According to r2SCAN+rVV10, Ba2AuZrTe5 [Cmc2_1] has a nearest neighbours (Au–Te) of 2.72 Å, a nearest neighbours (Zr–Te) of 2.93 Å and a nearest neighbours (Ba–Te) of 3.39 Å.

According to r2SCAN+rVV10, KLa2AgS4 [Cmcm] has a nearest neighbours (Ag–S) of 2.53 Å, a nearest neighbours (La–S) of 2.88 Å and a nearest neighbours (K–S) of 3.17 Å.

At the r2SCAN level, NiZr2Se4 [Cm] shows a nearest neighbours (Ni–Se) of 2.29 Å and a nearest neighbours (Zr–Se) of 2.64 Å.

According to r2SCAN+rVV10, Ca8Bi5As [I-4] has a nearest neighbours (Ca–As) of 3.02 Å and a nearest neighbours (Ca–Bi) of 3.18 Å.

At the r2SCAN level, SbO2F [C2/c] shows a nearest neighbours (Sb–O) of 1.92 Å and a nearest neighbours (Sb–F) of 2.07 Å.

At the r2SCAN level, CaY2MgAu4 [R-3m] shows a nearest neighbours (Mg–Au) of 2.94 Å, a nearest neighbours (Y–Au) of 2.95 Å and a nearest neighbours (Ca–Au) of 3.05 Å.

At the r2SCAN level, La2Au3Sn6 [I4mm] shows a nearest neighbours (Au–Sn) of 2.63 Å, a nearest neighbours (Sn–Sn) of 2.89 Å and a nearest neighbours (La–Sn) of 3.35 Å.

At the r2SCAN level, MgNiPt2 [P4/mmm] shows a nearest neighbours (Mg–Pt) of 2.63 Å and a nearest neighbours (Ni–Pt) of 2.63 Å.

At the r2SCAN level, FeRh2Al3 [P4/mmm] shows a nearest neighbours (Fe–Al) of 2.54 Å and a nearest neighbours (Rh–Al) of 2.57 Å.

At the r2SCAN level, KAuP2 [C2/c] shows a nearest neighbours (P–P) of 2.20 Å, a nearest neighbours (Au–P) of 2.37 Å and a nearest neighbours (K–Au) of 3.20 Å.

According to r2SCAN+rVV10, Cs3CeEr3Se8 [R-3m] has a nearest neighbours (Er–Se) of 2.84 Å, a nearest neighbours (Ce–Se) of 2.86 Å and a nearest neighbours (Cs–Se) of 3.58 Å.

According to r2SCAN+rVV10, Mg3HgPo4 [P-43m] has a nearest neighbours (Mg–Po) of 2.87 Å and a nearest neighbours (Hg–Po) of 2.93 Å.